Calculated properties

formula & symmetry & system & method & N(E) within ~0.4 eV of E$_{F}$ [states/eV per atom] \\
\hline
orthorhombic HfTi$_{5}$Si$_{6}$ & Pmmm & at p = 5 GPa & PBE & 0.562 \\